| Crystal | Space group | Method | Electron effective mass m_n* (density of states) [m₀] | CB effective density of states at room temperature [cm^-3] | Energy distance from the lowest conduction band to the next [eV] | Effective mass of a hole (m*_h) [m₀] | Effective hole mass for density of states calculations [m₀] | Valence-band effective DOS at room temperature [cm^-3] |
|---|---|---|---|---|---|---|---|---|
| RbNaLi6Si2O8 | C2/m | r²SCAN | 0.54 | 9.9e+18 | 1.07 | 7.8 | 8.5 | 6.2e+20 |